Simulation summary

According to revPBE+D3, fluorite-type SrF2 (remark: of the electrons alone, at long wavelengths) has an optical index n of 1.48 and a Δn of 0.000. In the lab, it shows a refractive index of 1.4367 (at 656.2 nm, 288 K). According to HSEsol, tetragonal spinel LiZnNbO4 (remark: of the electrons alone, at long wavelengths) has an optical index n of 1.99 and a Δn of 0.0301.